Calculated properties

r2SCAN+rVV10 gives the reaction AlCl2* + F* + SiCl4(g) → AlCl3* + SiFCl3(g) at a top Al atom (originally bonded to 3 O and 3 F) on fluorinated α-Al$_{2}$O$_{3}$(0001) with 15.3×10¹⁴ F/cm² (1.37 nm² slab cell) (remark: not checked against measurements; a state may be metastable) a reaction energy of the ligand's uptake of 0.89 eV.